First-principles data

compound  space group  functional  result
Sc3NiAu2  P4/mmm, No. 123  AM05  density of states within about 0.2 eV of the Fermi level 0.767 states/eV per atom
Cs2MgCl4  I4/mmm, No. 139  HSE06  calculated band gap 6.2 eV